Crystal & System & Functional & Remark & Energy barrier for permeation from the gas phase to the highest saddle point on the most favourable path through the glass, median across 5 simulation cells [eV] & gas permeation activation barrier with zero-point vibrational energy (free gas to the highest point on the easiest path through the amorphous matrix, median for 5 cells) [eV] & Activation energy for diffusion, from the most stable site to the top of the easiest path through the glass (median of 5 cells) [eV] & ZPVE-corrected diffusion energy barrier (top of the easiest percolation path through the glass, lowest-energy site taken as zero, median over 5 cells) [eV] \\
\hline
amorphous SiO2 (low density) & one Xe atom & r2SCAN+rVV10 & not checked against measurements; the glass is a bond-switching model; in some cells the top is approximate, as no saddle converged & 0.40 & 0.41 & 0.78 & 0.78 \\